Calculated properties

1. Ru(0001)-(2×2) with 0.25 ML of O in hcp sites, C atom (in C8H10O2Ru; bonded to 3 H and C; one of 2 alike) of the adsorbed product of the step Ru(dmbd)(CO)3 → Ru(dmbd)(CO)2* + CO* (dmbd = 2,3-dimethylbutadiene), adsorption density 0.99 nm⁻²: r2SCAN ΔSCF on r2SCAN+rVV10 geometries (remark: its lab check passed, but had no case like this; the product may have lower forms) C 1s core-level binding energy (CLBE, Fermi-level reference, aligned to one measured peak) 284.39 eV
2. α-cristobalite SiO2(101) with 2.4 OSiMe3 and 2.4 OH per nm², C atom (in C5H8O2; bonded to H and 2 C) of reacted acetylacetone (enol) (turned into C6H11O2 (with CH3 from the slab, on Si)), coverage 0.61 per nm²: HSE06 ΔSCF on r2SCAN+rVV10 geometries (remark: its lab check passed, but had no case like this; one of several forms of this termination; other products may be lower) C 1s XPS binding energy referred to the vacuum level of the surface before adsorption and calibrated to a single measured peak 288.43 eV